Compound	System	Theory	Remark	Decadic logarithm of the reactive sticking coefficient at 300 °C in the absence of blocking by the layer
reaction Ni(iPr-amd)2* → Ni(CH3CH(CH3)NC(CH2)NCH(CH3)CH3)(iPr-amd)* + H* on Ni/Si-terminated NiSi(111) precovered with 1.3 N(CH3)2 per nm²	1.54 nm² cell, iPr-amd: N,N'-diisopropylacetamidinate	harmonic transition-state theory on r2SCAN+rVV10//rev-vdW-DF2	the same calculation in rev-vdW-DF2 missed its lab check on clean surfaces' barriers; may be too fast, as any rise to the separated fragments isn't counted	0.0
the reaction (CH3)2NNH2* → CH3N(CH2)NH2* + H* on Rh(111) precovered with 6.0 Cl per nm²	1.01 nm² cell	harmonic transition-state theory on rev-vdW-DF2	this method missed its lab check on clean surfaces' barriers; any barrier to entering the layer is left out; may be too fast, as any rise to the separated fragments isn't counted	0.0